DFT results

Compound & Case & Functional & Remark & Binding energy offset of the aluminum 2p3/2 photoemission peak from the substrate's own peak [eV] & Initial-state contribution to the Al 2p3/2 core-level shift relative to the substrate peak [eV] & Final-state term of ΔE$_B$(Al 2p3/2) relative to the substrate peak [eV] \\
\hline
a-Al$_2$O$_3$ (7.2 OH/nm²) & surface Al atom (bonded to 5 O, and to O of the adsorbate; 2.0 Å below the adsorbate-free surface's top heavy atom) beside intact adsorbed MeOH, areal coverage of 0.90 per square nanometer & r2SCAN ΔSCF on r2SCAN+rVV10 geometries & one small patch, and a learned potential made the glass; the surface is metastable, as it has a lower form & 0.76 & 0.59 & 0.17 \\